{"compound": "Ta2NbRu2Cu", "space_group": "P4mm", "method": "PET-OMat-S (machine-learned potential)", "remark": "doubtful: it relaxed to a cell whose proportions differ from the given one's by over 8%", "bulk modulus [GPa]": 215}
{"compound": "Ti2TaSi2", "space_group": "P4/mbm", "method": "HSE06", "bulk modulus [GPa]": 181}
{"compound": "RuPdNi2Ge2", "space_group": "P4mm, tetragonal", "method": "MACE-MPA-0 (machine-learned potential)", "bulk modulus [GPa]": 168}
{"compound": "Ru2CuAl3", "space_group": "Cmmm, orthorhombic", "method": "PBEsol", "bulk modulus [GPa]": 188}
{"compound": "β-PbF2", "method": "PBEsol", "bulk modulus [GPa]": 77, "experiment": "bulk modulus = 60.17 GPa (fluorite, single crystal, 298 K, adiabatic, resonance)"}
{"compound": "PbSi7", "space_group": "R3, rhombohedral", "method": "r²SCAN", "bulk modulus [GPa]": 76}
{"compound": "Ga2AlAs3", "space_group": "C2221, orthorhombic", "method": "LDA", "bulk modulus [GPa]": 74}
{"compound": "ZrIrZnIn", "space_group": "F-43m, cubic", "method": "MACE-MPA-0 (machine-learned potential)", "bulk modulus [GPa]": 152}
{"compound": "Nb2V3Zn", "space_group": "Amm2", "method": "PBEsol", "bulk modulus [GPa]": 173}
{"compound": "Ba2RuGaO6", "space_group": "Fm-3m, cubic", "method": "MACE-MPA-0 (machine-learned potential)", "remark": "not the ground state", "bulk modulus [GPa]": 138}
{"compound": "La3As2Bi", "space_group": "P-3m1, trigonal", "method": "PBEsol", "bulk modulus [GPa]": 64}
{"compound": "V4W", "space_group": "R-3m, rhombohedral", "method": "PBEsol", "bulk modulus [GPa]": 219}
{"compound": "Gd6TeO12", "space_group": "R-3", "method": "r²SCAN", "bulk modulus [GPa]": 149}
{"compound": "AgCu3Al2", "space_group": "P3m1, trigonal", "method": "EAM (force field)", "bulk modulus [GPa]": 109}
{"compound": "ordered BeZnS1.25Se0.75", "space_group": "R3m, rhombohedral", "method": "PBEsol", "bulk modulus [GPa]": 80}
{"compound": "BaNbRhAs2", "space_group": "I-4m2, tetragonal", "method": "PBEsol", "bulk modulus [GPa]": 77}
{"compound": "ordered ZnS0.4Se0.2Te0.4", "space_group": "R3m, rhombohedral", "method": "Stillinger-Weber (force field)", "bulk modulus [GPa]": 96}
{"compound": "FePdP", "space_group": "P4/nmm", "method": "PBEsol", "bulk modulus [GPa]": 207}
{"compound": "BaSrZnP2", "space_group": "Cmc21, orthorhombic", "method": "PBE0", "bulk modulus [GPa]": 46}
{"compound": "CuScAl4O8", "space_group": "R3m, rhombohedral", "method": "PBEsol", "bulk modulus [GPa]": 187}
{"compound": "Sc2Pd2ZnAu", "space_group": "Amm2", "method": "PET-MAD-S 1.6 (machine-learned potential)", "bulk modulus [GPa]": 105}
{"compound": "K2CaHfS4", "space_group": "P2/m, monoclinic", "method": "PBEsol", "bulk modulus [GPa]": 46}
{"compound": "LaNiC2", "space_group": "Amm2, orthorhombic", "method": "PBEsol", "bulk modulus [GPa]": 148}
{"compound": "La2Ag3Zn", "space_group": "Cm, monoclinic", "method": "PBEsol", "bulk modulus [GPa]": 69}
{"compound": "HfZr2Pt3In3", "space_group": "Amm2", "method": "PBEsol", "bulk modulus [GPa]": 156}
{"compound": "Ba2SrSnO", "space_group": "P4/mmm", "method": "r²SCAN", "bulk modulus [GPa]": 43}
{"compound": "Zr4AuGaN2", "space_group": "P-6m2, hexagonal", "method": "MACE-MPA-0 (machine-learned potential)", "bulk modulus [GPa]": 153}
{"compound": "Pb5Sn3", "space_group": "R3m, rhombohedral", "method": "HSE06", "bulk modulus [GPa]": 33}
{"compound": "TiTa2Mo", "space_group": "F-43m", "method": "HSE06", "bulk modulus [GPa]": 198}
{"compound": "Nb3ZnPt4", "space_group": "I4/mmm", "method": "PBEsol", "bulk modulus [GPa]": 241}
{"compound": "PdSn2", "space_group": "Pnnm, orthorhombic", "method": "MACE-MPA-0 (machine-learned potential)", "bulk modulus [GPa]": 68}
{"compound": "ZrNbSi2Sb2", "space_group": "P4mm", "method": "PBEsol", "bulk modulus [GPa]": 131}